DFT results

* In2AlGaS4 (space group C2): WC E_form -0.71 eV atom⁻¹
* FeNiGa6 intermetallic (space group Pmn21): DFT-r2SCAN (remark: doubtful: it includes the strain energy of another functional's geometry) E_form -0.15 eV atom⁻¹
* Ba2InTe4 (barium indium telluride) (space group P21/m): DFT-PBEsol E_form -1.10 eV atom⁻¹
* Sr2CuS2O (space group Immm): DFT-r2SCAN E_form -1.83 eV atom⁻¹
* Pb3ZnSTe2Se (space group Pm): DFT (LDA) E_form -0.39 eV atom⁻¹
* La2SeSO2 (space group Cmc21): vdW-DF2 (remark: doubtful: it includes the strain energy of another functional's geometry) E_form -2.83 eV atom⁻¹
* V2Se5 (vanadium selenide) (space group Pmmn): rev-vdW-DF2 E_form -0.32 eV atom⁻¹
* CaB4 (calcium boride) (space group Pnma): WC (remark: doubtful: it includes the strain energy of another functional's geometry) E_form -0.35 eV atom⁻¹
* TiPdZn2 intermetallic (space group F-43m): r2SCAN+SOC E_form -0.42 eV atom⁻¹
* LaPdGeP (space group P4/nmm): PET-OMat-S (machine-learned potential) E_form -1.00 eV atom⁻¹
* La3Au2As4 (lanthanum gold arsenide) (space group C2/m): DFT-HSE06 (remark: doubtful: it includes the strain energy of another functional's geometry) E_form -1.15 eV atom⁻¹
* Hf3Se (hafnium selenide) (space group Cmcm): DFT-r2SCAN E_form -0.63 eV atom⁻¹